Crystal & Symmetry & Theory & Heat of formation [eV/atom] \\
\hline
K2ThPbSeS3 & Pm & PBEsol & -1.40 \\
CdIn2HfO6 & R3 & RPA@r²SCAN & -2.28 \\
Cd3BeSe4 & R3m & r²SCAN & -0.71 \\
Na2Mg2AsBi & P4mm & HSE06 & -0.60 \\
SiSTe & R-3m & rVV10 & -0.11 \\
CaAgBi & F-43m & r²SCAN+D3(BJ) & -0.63 \\
Cs2SrI3Cl & Immm & PET-MAD-S 1.6 (machine-learned potential) & -2.15 \\
YTiRh2 & P4/mmm & PET-OMat-S (machine-learned potential) & -0.77 \\